crystal  symmetry  case  method  result
Zr2CN  R-3m  +3% biaxial strain in the (0001) plane  PBEsol  DOS near EF (about ±0.2 eV) 0.260 states/eV per atom; average Fermi velocity 7.868 10⁵ m/s; energy difference ΔE with respect to the unstrained lattice 33.78 meV/atom; mean biaxial stress (tension positive) 14.20 GPa
NiCoGeSi  P21/m  on the lattice of PtNiGeSi  r2SCAN  DOS near EF (about ±0.2 eV) 0.337 states/eV per atom
intermetallic LiPt4Au2Cd  Pmmm  -  LDA  DOS near EF (about ±0.2 eV) 0.504 states/eV per atom
tetragonal CsO2  -  -2% biaxial strain in the (001) plane  r2SCAN  DOS near EF (about ±0.2 eV) 2.275 states/eV per atom; average Fermi velocity 0.966 10⁵ m/s; energy difference ΔE with respect to the unstrained lattice 3.704 meV/atom; mean biaxial stress (tension positive) -1.344 GPa